{"compound": "clean rutile TiO2(110) slab", "system": "ordered monolayer of the sulfonic acid C4H10O3S (R-SO3H → RSO3* + H*, R = butyl, H* on a surface anion), 3.49 molecules per nm², 2 per cell", "method": "rev-vdW-DF2", "remark": "sensitive to the slab's thickness", "number of gauche bonds in the tails [per cell]": 0, "mean number of bonds to the surface [per molecule]": 1.5, "mean bond length from the molecule's O to the surface's Ti [Å]": 2.06}